First-principles data

Compound & Space group & Case & Method & Shear elastic modulus [GPa] & Modulus of elasticity in tension [GPa] & lab value \\
\hline
TaVCr & Imma & - & DFT-r2SCAN & 99 & 260 & - \\
CuTaS$_2$ & R3m & - & DFT-r2SCAN & 59.5 & 155 & - \\
VNiSi & Pnma & no spin & DFT-r2SCAN & 99 & 258 & - \\
TlIrCl$_6$ & F$\bar{4}$3m & - & DFT-r2SCAN & 4 & 12 & - \\
TaMoN$_2$ & P$\bar{6}$m2 & - & DFT-r2SCAN & 196 & 498 & - \\
Hf$_4$NiPd & P4/nbm & - & DFT-PBE & 20 & 56 & - \\
RuPtBe2 & Fm-3m & - & DFT-r2SCAN & 115 & 298 & - \\
TaRu & P4/mmm & - & DFT-PBE & 73 & 200 & Young's modulus = 250 GPa (L1_0) \\
UNi2Al3 & P6/mmm & - & DFT-r2SCAN & 91 & 219 & - \\
RbHg$_2$F$_6$ & P4/m & - & DFT-r2SCAN & 19 & 39.4 & - \\
Ti$_2$Ta$_2$VC$_5$ & I4/mmm & - & DFT-r2SCAN & 218 & 525 & - \\
Zr3B4S & P-6m2 & - & DFT-PBE & 175.3 & 409 & - \\